According to HSE06 on r2SCAN geometries, a Ga atom (bonded to 4 O; 3.02 Å from the defect) at interstitial H (charge -1; as a hydroxyl; nearest metals Zn at 2.5 Å, Zn at 2.7 Å, Zn at 2.8 Å, Ga at 2.9 Å and Ga at 3.0 Å) in amorphous Ga-Zn-O with Ga:Zn = 1:2 (remark: such values missed their lab check; a learned potential made the glass; it may ionize in a larger cell; metals trap two of the electrons, and in HSE06 such forms are almost never as stable as charge +1) has a ⁷¹Ga quadrupole coupling constant (C_Q) of 17.7 MHz. At the LAK on r2SCAN geometries level, a Ga atom (bonded to 4 O; 3.88 Å from the defect) at an O vacancy holding one H (charge +1; as H on metal; the missing O was bonded to 2 In and 1 Ga; nearest metals Ga at 1.7 Å, In at 2.0 Å, In at 2.4 Å, Ga at 3.3 Å and Zn at 3.8 Å) in low-density non-crystalline InGaZnO4 (mass density 4.75 g/cm³) (remark: such values missed their lab check; a learned potential made the glass) shows a ⁷¹Ga quadrupole coupling constant (C_Q) of 22.1 MHz. At the HSE06 on r2SCAN geometries level, a Ga atom (bonded to 4 O; 3.70 Å from the defect) at interstitial H (charge -1; as H on metal; nearest metals Ga at 1.7 Å, In at 2.0 Å, Ga at 2.7 Å, In at 3.3 Å and In at 3.3 Å) in amorphous In-Ga oxide (In:Ga = 1:1) (remark: such values missed their lab check; a learned potential made the glass; usually not the lowest form at this charge; the sign means little, as η is near 1) shows a ⁷¹Ga quadrupole coupling constant (C_Q) of 12.9 MHz. According to r2SCAN meta-GGA, a Ga atom (bonded to 4 O; 3.76 Å from the defect) at an O vacancy holding one H (charge -1; as H on metal; the missing O was bonded to 3 Ga; nearest metals Ga at 1.6 Å, Ga at 1.8 Å, Ga at 2.1 Å, Ga at 3.4 Å and Ga at 3.4 Å) in amorphous Ga-Zn-O with Ga:Zn = 5:1 (remark: such values missed their lab check; a learned potential made the glass; metals trap two of the electrons, and in HSE06 such forms are almost never as stable as charge +1) has a ⁷¹Ga quadrupole coupling constant (C_Q) of 21.4 MHz and an asymmetry parameter η of the electric field gradient tensor of 0.64. According to r2SCAN meta-GGA, a Ga atom (bonded to 4 O at 1.82 to 1.91 Å) (the higher in coupling of 2 such) in amorphous indium gallium zinc oxide with an atomic ratio of In:Ga:Zn = 2:2:1 (defect-free, melt-quenched sample 6) (remark: such values missed their lab check; a learned potential made the glass) has a ⁷¹Ga quadrupole coupling constant (C_Q) of 24.9 MHz and an asymmetry parameter η of the electric field gradient tensor of 0.65. According to r2SCAN meta-GGA, a Ga atom (bonded to 5 O; to 6 O without the defect; 2.26 Å from the defect) at an O vacancy holding one H (charge -1; as H on metal; the missing O was bonded to 4 Ga; nearest metals Ga at 1.9 Å, Ga at 2.1 Å, Ga at 2.2 Å, Ga at 2.3 Å and Ga at 3.2 Å) in amorphous form of Ga2O3 (remark: such values missed their lab check; a learned potential made the glass; metals trap two of the electrons, and in HSE06 such forms are almost never as stable as charge +1) has a ⁷¹Ga quadrupole coupling constant (C_Q) of -19.4 MHz and an asymmetry parameter η of the electric field gradient tensor of 0.43. At the HSE06 on r2SCAN geometries level, a Ga atom (bonded to 4 O; 3.59 Å from the defect) at interstitial H (charge +1; as a hydroxyl; nearest metals Zn at 2.4 Å, In at 2.4 Å, In at 2.7 Å, In at 2.8 Å and In at 3.0 Å) in amorphous indium gallium zinc oxide with an atomic ratio of In:Ga:Zn = 4:2:3 (remark: such values missed their lab check; a learned potential made the glass) shows a ⁷¹Ga quadrupole coupling constant (C_Q) of -9.9 MHz. According to r2SCAN with semicore states, a Ga atom (bonded to 5 O at 1.87 to 2.02 Å) in amorphous indium gallium zinc oxide with an atomic ratio of In:Ga:Zn = 1:4:1 (defect-free, melt-quenched sample 2) (remark: such values missed their lab check; a learned potential made the glass) has a ⁷¹Ga quadrupole coupling constant (C_Q) of -18.3 MHz.